Calculated properties

When B migration by the interstitial mechanism in Pd2Si (P-62m) (at the highest saddle for diffusion in three dimensions, B next to 4 Pd and 2 Si, host Si displaced off the lattice sites) is calculated with r²SCAN, the energy ħω of the lower of the two B modes transverse to the diffusion path (frozen lattice) is 75 meV and the higher B vibrational frequency ħω normal to the jump path in a rigid host lattice is 83 meV.